Calculated properties

Calculations on RhGa₃ (#136) with r2SCAN meta-GGA yield an EFG tensor eigenvalue V_zz for Rh of -1.41 ×10²¹ V/m² and a Rh quadrupolar asymmetry parameter η_Q of 0.64.